## sinoite (disilicon dinitride oxide), Al–C defect pair (Al_Si–C_N)
HSE06 results
remark: the host may rearrange around Al_Si–C_N(+2)
total magnetic moment in charge state +2: 0 Bohr magnetons

## Be2Na4K2O5 (P4_2/mnm, tetragonal), F on the O site (F_O), site 8j at 0.23 0.23 0.36, in the growth that favours it most
r2SCAN with HSE06 band edges results
remark: further charges may be stable
defect formation energy with EF halfway between the VBM and CBM: 0.27 eV

## Al2CoZr6 (P-62m, hexagonal), (11-20)-oriented surface, outermost layer Zr, subsurface 2 Zr and, on the other side, outermost layer 2 Zr, subsurface CoAl2
r2SCAN results
average surface energy: 1.72 J m⁻²
mean tensile surface stress averaged over in-plane directions: 0.9 N/m

## Au2O3 (Fdd2), (111) surface, ending in O over Au
r2SCAN results
average surface energy: 0.89 J m⁻²
occupied surface-state energy relative to the VBM: 0.33 eV
onset of empty surface states below the bulk CB edge: 0.83 eV
mean tensile surface stress averaged over in-plane directions: -0.2 N/m

## YSc3O6 (Ia-3), Mn on Sc's site
HSE06 results
transition level ε(0/+) measured from the VBM: 1.62 eV
donor ionization energy (0/+): 3.81 eV
acceptor ionization energy (-/0): 2.55 eV
transition level ε(-/0) measured down from the CBM: 2.88 eV

## potassium arsenide (P6_3/mmc, hexagonal), (10-11)-oriented surface, outermost layer K, subsurface 2 K
r2SCAN+rVV10 results
Δz of surface K (positive away from the slab center): -0.22 Å

## IrRh3Sr2 (R-3m, rhombohedral), (01-12)-oriented surface, outermost layer half a layer of Rh, subsurface Sr
r2SCAN results
local moment on the iridium atoms nearest the surface: 0.08 Bohr magnetons

## magnesium silicon phosphide (Pna2_1, orthorhombic), antisite P on the Si sublattice (P_Si), in the growth that favours it most
r2SCAN with HSE06 band edges results
remark: further charges may be stable
defect formation energy at the valence band maximum (q = +1): -0.24 eV
defect formation energy at the valence band maximum (q = 0): 1.58 eV
defect formation energy at the valence band maximum (q = -1): 3.34 eV

## BaCu2S2 (Pnma), (100) surface, ending in Ba over S, from the bulk band edges
HSE06 results
ionisation energy: 3.31 eV

## C20H20N2O8Zn (P-1)
r2SCAN+rVV10 results
E_exf: 19.4 meV Å⁻²
E_exfoliation: 40 meV atom⁻¹
monolayer ionization potential: 5.37 eV
single-layer electron affinity: 3.38 eV

## RuNiY2 (P4/mmm, tetragonal), (100)-oriented surface, outermost layer half a layer of NiRu, subsurface 2 Y
r2SCAN results
WF: 3.87 eV

## InGaAs2, Be migration by the interstitial mechanism, ordered zinc-blende, charge +2
r2SCAN results
migration barrier in the (0 0 1) plane: 0.95 eV